Simulation summary

Compound & System & Functional & Shortest O–Ru bond length [Å] & d_max(O–Ru) [Å] & Oxygen–aluminum bond distance to the adsorbate [Å] \\
\hline
Ru(0001)-(2×2) with 0.25 ML of O in hcp sites & surface O atom (bonded to 3 Ru, and to Al of the adsorbate; 0.1 Å above the adsorbate-free surface's top heavy atom) beside intact adsorbed AlEt3, surface coverage 0.99 nm⁻² & r2SCAN+rVV10 & 2.06 & 2.07 & 1.87 \\